Cs2AgBiCl6 double perovskite [Fm-3m]
functional: PBEsol
mean electronic dielectric constant ε$_{∞}$: 4.462
isotropically averaged refractive index n(λ → ∞): 2.112
birefringence Δn (n$_{e}$ − n$_{o}$): 0.000

GaAlPAs [Pmm2], under 3 GPa
functional: EV93
mean electronic dielectric constant ε$_{∞}$: 8.905
isotropically averaged refractive index n(λ → ∞): 2.984

BaMg$_{2}$Si$_{2}$O$_{7}$ [C2/c]
functional: AK13
mean electronic dielectric constant ε$_{∞}$: 2.555
isotropically averaged refractive index n(λ → ∞): 1.598

AgSeO3 [P21/m]
functional: PBEsol
remark: doubtful
mean electronic dielectric constant ε$_{∞}$: 8.217
isotropically averaged refractive index n(λ → ∞): 2.866

C4H3OsO4P [Cc]
functional: AK13
mean electronic dielectric constant ε$_{∞}$: 2.637
isotropically averaged refractive index n(λ → ∞): 1.624

Li9NTe3 [Pm-3m]
functional: HLE16
mean electronic dielectric constant ε$_{∞}$: 4.657
absorption edge at α = 10 μm⁻¹: 4.279 eV
power reflection coefficient at 589 nm: 15.45 %
refractive index at 589 nm: 2.295
absorption index k at 589 nm: 0.000
refractive index at 193 nm: 2.232

B$_{4}$P$_{3}$As [I$\bar{4}$2m], under uniaxial strain of -1% in the [001] direction
functional: PBEsol
remark: doubtful
mean electronic dielectric constant ε$_{∞}$: 9.560
isotropically averaged refractive index n(λ → ∞): 3.092

InAlO$_{3}$ [R3c]
functional: PBEsol
mean electronic dielectric constant ε$_{∞}$: 4.213
isotropically averaged refractive index n(λ → ∞): 2.053
birefringence Δn (n$_{e}$ − n$_{o}$): -0.064

NaLiV2S4 [P-3m1]
functional: r²SCAN+D3(BJ)
remark: doubtful
mean electronic dielectric constant ε$_{∞}$: 14.98
isotropically averaged refractive index n(λ → ∞): 3.870

RbKTiCl$_{6}$ [I$\bar{4}$]
functional: HLE16
mean electronic dielectric constant ε$_{∞}$: 2.820
isotropically averaged refractive index n(λ → ∞): 1.679
birefringence Δn (n$_{e}$ − n$_{o}$): 0.000

Mg$_{3}$Hg$_{2}$S$_{5}$ [I$\bar{4}$m2]
functional: PBEsol
remark: doubtful
mean electronic dielectric constant ε$_{∞}$: 6.120
isotropically averaged refractive index n(λ → ∞): 2.474

C$_{6}$H$_{7}$NS$_{3}$ [P2$_{1}$/m]
functional: r²SCAN
mean electronic dielectric constant ε$_{∞}$: 3.088
isotropically averaged refractive index n(λ → ∞): 1.757

Sc$_{5}$AgS$_{8}$ [F$\bar{4}$3m]
functional: PBEsol
remark: doubtful
mean electronic dielectric constant ε$_{∞}$: 7.790
isotropically averaged refractive index n(λ → ∞): 2.791

MgCdSeTe [P3m1]
functional: PBEsol
remark: doubtful: the k-mesh, or the interpolation on it, may be too coarse
mean electronic dielectric constant ε$_{∞}$: 6.673

β-BBO (BBO), under uniaxial strain of +2% in the [0001] direction
functional: r²SCAN+D3(BJ)
mean electronic dielectric constant ε$_{∞}$: 2.665
isotropically averaged refractive index n(λ → ∞): 1.632
birefringence Δn (n$_{e}$ − n$_{o}$): -0.118
experiment: unstrained BaB2O4 (β, R3c): refractive index 1.66 (single crystal), size of the birefringence 0.11

Rb$_{2}$Ag$_{2}$HfO$_{4}$ [C222]
functional: PBEsol
remark: doubtful
mean electronic dielectric constant ε$_{∞}$: 3.598
isotropically averaged refractive index n(λ → ∞): 1.897